Computed values

1. a-InGaZnO₄ at a low density of 4.75 g/cm³, In atom (with a share of the trapped electrons; neighbours O at 2.12 and 2.19 Å; nearest metal In at 3.39 Å; 3.6 Å from the defect) at interstitial H (charge -1; as a hydroxyl; nearest metals Zn at 2.5 Å, In at 2.7 Å, In at 2.7 Å, Ga at 2.9 Å and Ga at 3.6 Å): DFT (r2SCAN) (remark: such values missed their lab check, which had only other elements; a learned potential made the glass; it may ionize in a larger cell; metals trap two of the electrons, and in HSE06 such forms are almost never as stable as charge +1) ¹¹⁵In C_Q 438 MHz, electric field gradient asymmetry parameter 0.65